First-principles data

We ran r2SCAN+rVV10 with the gap of HSE06, with independent particles on Mo4Ga3Se11 [P321] and found that its maximum refractive index over all polarization directions at a wavelength of 1550 nm is 3.45.
When α-Zr2N2S is calculated with r2SCAN with the gap of HSE06, with independent particles, the maximum refractive index over all polarization directions at a wavelength of 1550 nm is 2.85.
When Cd2MgGeTe2Se2 [P3m1] is calculated with r2SCAN+rVV10 with the gap of HSE06, with independent particles, the maximum refractive index over all polarization directions at a wavelength of 1550 nm is 3.75.
When SnGe7B24 [Cm] is calculated with r2SCAN with the gap of HSE06, with independent particles, the maximum refractive index over all polarization directions at a wavelength of 1550 nm is 3.37.